Simulation summary

Task: estimate the ωB97M-V/SMD//B3LYP-D4 result for the second intermediate in the aqueous cleavage of the Si-N bond of Si(OH)2F-NHSiH3 (a cluster model of silicon nitride) by HO2⁻ (keeping its O-O bond) (3 further explicit waters, etchant at 1 mol/L, associative path; at this point: adduct).
Answer: Si-N Wiberg bond order (bond to the leaving group) 0.44, intrinsic atomic orbital charge on the central Si 1.88 e and intrinsic atomic orbital charge on the leaving N -0.98 e

Task: estimate the ωB97M-V/SMD//B3LYP-D4 result for Int-1 on the aqueous F⁻ pathway breaking the Si-N bond of the cluster SiF3-NHSi(CH3)3 (model of SiCN) (3 further explicit waters, etchant at 1 mol/L, associative path; at this point: adduct).
Answer: Si-N Wiberg bond order (bond to the leaving group) 0.76, intrinsic atomic orbital charge on the central Si 1.99 e and intrinsic atomic orbital charge on the leaving N -1.17 e